Calculated properties

BiCuCoSn [No. 156] by vdW-DF-C09 => electronic DOS in a window of about ±0.2 eV centered on the Fermi energy 0.663 states/eV per atom, mean carrier speed at the Fermi energy 4.619 10⁵ m/s